First-principles data

## bare 4H-SiC(11-20), recoil ejection of C from the surface, outward normal impulse on the carbon atom, bound to the surface via 4 silicon neighbors and recessed 1.56 Å from the highest atom, recoil energy 17.77 eV, one trajectory in a 1.07 nm² cell at 0 K
r²SCAN molecular dynamics results
potential energy change at 3.26 fs: 2.67 eV
potential energy change at 6.99 fs: 5.79 eV
potential energy change at 11.15 fs: 7.27 eV
potential energy change at 16.76 fs: 9.94 eV
potential energy change at 23.16 fs: 11.03 eV
potential energy change at 29.9 fs: 10.96 eV